Calculated properties

## NaAgO (space group P4/mmm, #123)
PBEsol results
highest Gamma-point phonon wavenumber of the calculated cell: 618.6 1/cm
Hill-averaged shear modulus GH: 34.66 GPa
Hill-averaged Young's modulus: 87.90 GPa
Poisson's ratio (Hill): 0.268
aggregate compressional wave velocity VP: 4.545 km s⁻¹
S-wave velocity of the polycrystalline material: 2.559 km s⁻¹